{"compound": "Si(110) with H termination away from the reaction site", "system": "reaction SiH4(g) → SiH3* + H* (dissociative adsorption) at two top atoms that surface each other across a trough (bare Si and bare Si), A = 1.25 nm² per surface cell", "method": "rev-vdW-DF2//r²SCAN+rVV10", "remark": "not checked against measurements", "adsorption energy before reaction (negative if bound) [eV]": -0.18, "reaction energy (from the separated reactants to the product) [eV]": -2.34}
{"compound": "hydroxylated α-cristobalite SiO2(101) with 4.9 single silanols per nm²", "system": "reaction O-SiMe3* + Si2Cl6 → O-Si(SiCl3)Cl2* + SiMe3Cl (inhibitor's displacement; following O-H* + SiMe3(NMe2) → O-SiMe3* + HNMe2; the grafted Si is bonded to one O of the surface; SiCl3 = trichlorosilyl), A = 1.63 nm² per surface cell", "method": "RPBE//r²SCAN+rVV10", "remark": "not checked against measurements", "adsorption energy before reaction (negative if bound) [eV]": 0.51, "reaction energy (from the separated reactants to the separated products) [eV]": 0.01, "reaction energy (from the separated reactants to the adsorbed products, before desorption) [eV]": 0.26, "desorption energy of the gaseous product [eV]": -0.25}